{"formula": "PoHgSe2", "sg": "C2/m", "case": "sheet, 1-layer", "xc": "HSE06+D3", "effective mass of electrons [m0]": 0.32}
{"formula": "4H-Ag", "sg": "P6_3/mmc", "xc": "r²SCAN+rVV10+SOC", "remark": "doubtful: the k-mesh, or the interpolation on it, may be too coarse", "density of states N(E) averaged over approximately EF ± 0.4 eV [states/eV per atom]": 0.266}
{"formula": "Ni2CoTi", "sg": "P4/mmm", "case": "Ir atom occupying a Co lattice site (Ir_Co), 1 out of 8", "xc": "PET-OMat-S (machine-learned potential)", "substitution energy [eV]": -0.63}
{"formula": "W2Y5S12", "sg": "C2/m", "xc": "MVS", "remark": "doubtful: a missing or small moment may come from starting with too little spin, or none", "density of states N(E) averaged over approximately EF ± 0.4 eV [states/eV per atom]": 0.261}